When the (100) surface plane of monoclinic Al2NiPt (space group P21) is calculated with RPBE, the RPBE Ead(OH) is -0.51 eV, the RPBE-calculated chlorine adsorption energy ΔE_Cl* is -0.96 eV and the ΔE(*Cl) − ΔE(*OH) (GGA-RPBE) is -0.45 eV.